Calculated properties

Q: What does PBE give for PtNi2 in I4/mmm?
A: The near-Fermi-level density of states (DOS, window half-width ≈ 0.4 eV) is 1.429 states/eV per atom, the spin polarization near EF is -48.68 % and the largest local spin magnetic moment μ_spin is 0.683 Bohr magnetons.

Task: estimate the vdW-DF-C09 result for hexagonal SbVTe₄ in P6₃/mmc, no. 194.
Answer: near-Fermi-level density of states (DOS, window half-width ≈ 0.4 eV) 0.683 states/eV per atom, spin polarization near EF 41.96 % and largest local spin magnetic moment μ_spin 1.484 Bohr magnetons

Task: estimate the r²SCAN result for orthorhombic PdS₂ (palladium disulfide) in Pbca, no. 61 (uniaxial [001] strain of -3%).
Answer: near-Fermi-level density of states (DOS, window half-width ≈ 0.4 eV) 0.219 states/eV per atom

Task: estimate the PBE result for rhombohedral Zr₂CN in R3̄m, no. 166.
Answer: near-Fermi-level density of states (DOS, window half-width ≈ 0.4 eV) 0.257 states/eV per atom and ΔE vs. P3m1 order -13.20 meV atom⁻¹

Q: What does PBE give for ZrTaCu2 in P4mm?
A: The near-Fermi-level density of states (DOS, window half-width ≈ 0.4 eV) is 0.880 states/eV per atom.

Q: What does PBEsol give for orthorhombic YSn₂ in Cmce, no. 64 (same cell size and shape as YPb₂)?
A: The near-Fermi-level density of states (DOS, window half-width ≈ 0.4 eV) is 0.682 states/eV per atom.

Q: What does PBE give for ZnBi in Pbca?
A: The near-Fermi-level density of states (DOS, window half-width ≈ 0.4 eV) is 0.140 states/eV per atom.

Q: What does LDA give for tetragonal Ti₈N₅ in P4̄m2, no. 115 (-1.5% isotropic strain within the (100) plane)?
A: The near-Fermi-level density of states (DOS, window half-width ≈ 0.4 eV) is 0.562 states/eV per atom.

Q: What does AM05 give for cubic CsW₂N₆ in Fd3̄m, no. 227 (same cell size and shape as CsW₂O₆)?
A: The near-Fermi-level density of states (DOS, window half-width ≈ 0.4 eV) is 0.933 states/eV per atom.

Q: What does r²SCAN give for hexagonal TaSiC₂ in P6₃mc, no. 186 (P3m1 configuration, 50% heteroatomic pairs) (remark: doubtful: the average over energy may be far from the value at the Fermi level itself, and can even change the other way)?
A: The near-Fermi-level density of states (DOS, window half-width ≈ 0.4 eV) is 0.329 states/eV per atom.

Q: What does r²SCAN give for orthorhombic Fe₄O₃F₅ in Amm2, no. 38 (remark: doubtful)?
A: The near-Fermi-level density of states (DOS, window half-width ≈ 0.4 eV) is 0.284 states/eV per atom and the spin polarization near EF is 9.72 %.

Task: estimate the MS2 result for orthorhombic NiAl₆ in Cmcm, no. 63.
Answer: near-Fermi-level density of states (DOS, window half-width ≈ 0.4 eV) 0.423 states/eV per atom